Simulation summary

| Compound | Case | Functional | Mean Bader net atomic charge on zinc [e] | Mean Bader net atomic charge on lithium [e] | Mean Bader net atomic charge on indium [e] | Mean Bader net atomic charge on oxygen [e] |
|---|---|---|---|---|---|---|
| wurtzite ZnO with Li on 8.33% of the cation sites and In on 8.33% of the cation sites | stress-free, one quasi-random Zn40Li4In4O48 cell | r2SCAN+rVV10 | 1.28 | 0.89 | 1.84 | -1.30 |